Computed values

* Tl₃VO₄ (thallium(I) orthovanadate) (I4̄3m): r²SCAN+rVV10 mean atomic volume 18.5 Å³/atom
* As₄S (Pmma): r²SCAN+rVV10 mean atomic volume 26.0 Å³/atom
* Pt5AgP (P4/mmm): DFT (r2SCAN) mean atomic volume 15.5 Å³/atom
* H₅O₂F (P2₁): r²SCAN+rVV10 mass density 1.26 g cm⁻³, ΔE vs. competing phases 19 meV/atom, cohesive energy per atom 3.52 eV atom⁻¹
* cubic perovskite barium zirconate, start: HSE06: GW (G0W0@HSE06) calculated electronic band gap 5.55 eV [measured: band gap 5.3 eV (cubic perovskite)]
* NbFeP (Pnma): DFT (r2SCAN) spin polarization P of the electric current (P < 0 for minority spin) 0.0 %, min. plasma freq. over all directions 1.57 eV, largest plasma energy ħω_p along any direction 2.03 eV, ρ × λ 38.1 10⁻¹⁶ Ω m², ρλ figure of merit along the optimum axis 31.1 10⁻¹⁶ Ω m², ρλ along the worst axis 48.7 10⁻¹⁶ Ω m²
* Ga₇Pt₃ (Im3̄m): PBEsol, Reuss's bound at 300 K PBEsol Reuss bulk modulus KR at 300 K 122.7 GPa
* Pb₃In₁₀Te₃ (P4/mmm): r²SCAN+rVV10 calculated electronic band gap 0.00 eV
* CuAl5Se8 (F-43m): DFT (r2SCAN) r2SCAN-calculated ε_inf 7.40
* BaSb₂O₄ (P2₁/m): DFT (r2SCAN) magnetic moment per atom 0.00 μB/atom
* BaPbW2O8 (I-4m2): DFT (r2SCAN) mean atomic volume 18.3 Å³/atom
* FrMgF3 (Pm-3m): hybrid DFT (HSE06) mean atomic volume 15.6 Å³/atom
* RbOH·H₂O (Cm): DFT (r2SCAN) mean atomic volume 11.7 Å³/atom
* AgAlTe₂ (silver aluminum telluride) (Pmc2₁): DFT (PBE) magnetic moment per atom 0.00 μB/atom
* GaInMgSe₄ (I4̄): DFT (r2SCAN) r2SCAN-calculated ε_inf 6.08
* CdMg₂As₂ (P3m1): DD-RSH-CAM with spin-orbit coupling calculated electronic band gap 0.94 eV
* YPd2Al (Fm-3m): DFT (r2SCAN) width of the hyperbolic energy window 0.00 eV, chroma in the L*a*b* color space 42, CIELAB L* 78, a* (CIE 1976 L*a*b*) 4, CIELAB yellow-blue coordinate b* 42, lowest of the three principal plasma energies 5.83 eV
* SrPb4Er4Se11 (C2/m): DFT (PBEsol) mean atomic volume 27.3 Å³/atom
* NaCl-type scandium monoxide: linear response in PBEsol electron-phonon interaction constant λ 1.03
* Au₃Lu₂Na (P4/mmm): DFT (r2SCAN) calculated electronic band gap 0.00 eV
* SnCd₂Br₆ (P3̄1m): DFT (r2SCAN) heat of formation -0.95 eV atom⁻¹
* AuBaLi₅ (P4/mmm): r²SCAN+rVV10 highest Γ-point phonon frequency without LO–TO splitting 392 cm-1, lowest optical phonon frequency 17 cm-1, frequency of Ba vibrating in phase with its periodic images 39 cm-1
* InCdMg₆ (P6̄m2): DFT (r2SCAN) mass density 3.55 g cm⁻³, ΔE vs. competing phases 0 meV/atom, cohesive energy per atom 1.81 eV atom⁻¹, density of states at the Fermi energy 0.34 per eV per atom
* SrGeP₂Se₆ (P2₁): r²SCAN+rVV10 mass density 4.45 g cm⁻³, ΔE vs. competing phases 40 meV/atom, cohesive energy per atom 3.57 eV atom⁻¹